formula & system & theory & remark & net number of Ni atoms deposited per unit area per cycle at 200 °C [atoms/nm²] & net number of Ni atoms deposited per unit area per cycle at 300 °C [atoms/nm²] & net number of Ni atoms deposited per unit area per cycle at 400 °C [atoms/nm²] \\
\hline
thermal NiCp2/HCOOH ALD of Ni on Ni(111) & doses: 10 Pa for 2 s then 100 Pa for 10 s, with 5 s purges & a mean-field microkinetic model on r2SCAN+rVV10//rev-vdW-DF2 (worse than guessing on published processes) & this model missed its lab check; the model has no sink for the precursor's carbon, so any that stays limits growth; self-limited growth, with solid C favoured & 0.30 & 1.6 & 1.7 \\